Computed values

According to DFT-PBEsol, PtIrSi in F-43m, no. 216 has a density of electronic states g(E) within roughly 0.2 eV on either side of the Fermi level of 0.295 states/eV per atom, a Fermi velocity averaged over the Fermi surface of 10.47 10⁵ m/s, a G_VRH of 98.14 GPa, a Hill-averaged Young's modulus of 261.6 GPa, a stiffness matrix element C11 of 486.3 GPa and a stiffness matrix element C12 of 147.9 GPa.
At the DFT (LDA) level, Ta4NbWC3 in P3m1, no. 156 (remark: doubtful: the k-mesh, or the interpolation on it, may be too coarse) shows a density of electronic states g(E) within roughly 0.2 eV on either side of the Fermi level of 0.321 states/eV per atom.
At the DFT-r2SCAN level, RuAl7 in P4/mmm shows a density of electronic states g(E) within roughly 0.2 eV on either side of the Fermi level of 0.380 states/eV per atom.
According to DFT-PBEsol, BaTeSe2 in P4mm, no. 99 (remark: doubtful: the k-points may have missed a band edge, or a crossing of bands) has a density of electronic states g(E) within roughly 0.2 eV on either side of the Fermi level of 0.025 states/eV per atom.
According to OFR2, HfIr2Zn in P4/mmm, no. 123 has a density of electronic states g(E) within roughly 0.2 eV on either side of the Fermi level of 0.195 states/eV per atom and a Fermi velocity averaged over the Fermi surface of 5.940 10⁵ m/s.
According to optB88-vdW, Nb2Cu in I4/mcm has a density of electronic states g(E) within roughly 0.2 eV on either side of the Fermi level of 0.969 states/eV per atom.
According to DFT-PBEsol, WMo in Cmme, no. 67 has a density of electronic states g(E) within roughly 0.2 eV on either side of the Fermi level of 0.551 states/eV per atom, a Fermi velocity averaged over the Fermi surface of 7.276 10⁵ m/s, a G_VRH of 142.6 GPa, a Hill-averaged Young's modulus of 369.7 GPa, a VRH Poisson's ratio of 0.296 and an isotropic aggregate VP of 5.741 km s⁻¹.
At the DFT-r2SCAN level, Mg4RhPd2Au in R-3m, no. 166 (+2% [0001] uniaxial strain) shows a density of electronic states g(E) within roughly 0.2 eV on either side of the Fermi level of 0.401 states/eV per atom, a strain energy per atom of 2.953 meV/atom and a uniaxial normal stress (compression negative) of 2.957 GPa.
According to DFT-PBEsol, Zr2PtSi2 in P4/mbm, no. 127 has a density of electronic states g(E) within roughly 0.2 eV on either side of the Fermi level of 0.475 states/eV per atom, a G_VRH of 94.66 GPa, a Hill-averaged Young's modulus of 241.2 GPa, a stiffness matrix element C11 of 295.5 GPa, a stiffness matrix element C12 of 116.3 GPa and a stiffness matrix element C13 of 136.9 GPa.
At the DFT-PBEsol level, Co2HfSi2 in I4/mmm, no. 139 ((100) plane strained biaxially by +1.5%, remaining dimensions unchanged) shows a density of electronic states g(E) within roughly 0.2 eV on either side of the Fermi level of 0.523 states/eV per atom, a strain energy per atom of 8.429 meV/atom and a mean in-plane normal stress in the tension-positive convention of 6.704 GPa.
At the DFT-HSE06 level, ScPdZn in Cmcm, no. 63 shows a density of electronic states g(E) within roughly 0.2 eV on either side of the Fermi level of 0.438 states/eV per atom.
At the DFT-r2SCAN level, In4GaSb3As2 in R3m, no. 160 shows a density of electronic states g(E) within roughly 0.2 eV on either side of the Fermi level of 0.029 states/eV per atom.
According to DFT (LDA), Hf2RhAu3 in P4mm, no. 99 (-0.5% [110] uniaxial strain) has a density of electronic states g(E) within roughly 0.2 eV on either side of the Fermi level of 0.462 states/eV per atom, a strain energy per atom of 0.405 meV/atom and a uniaxial normal stress (compression negative) of -1.451 GPa.
At the LAK level, MoPt3Cu2 in P4/mmm, no. 123 shows a density of electronic states g(E) within roughly 0.2 eV on either side of the Fermi level of 0.546 states/eV per atom.
At the DFT (LDA) level, In3BN4 in P-43m, no. 215 (pressurized to 3 GPa) shows a density of electronic states g(E) within roughly 0.2 eV on either side of the Fermi level of 0.033 states/eV per atom.
According to DFT-HSE06, CsVAs2 in Fd-3m has a density of electronic states g(E) within roughly 0.2 eV on either side of the Fermi level of 0.423 states/eV per atom.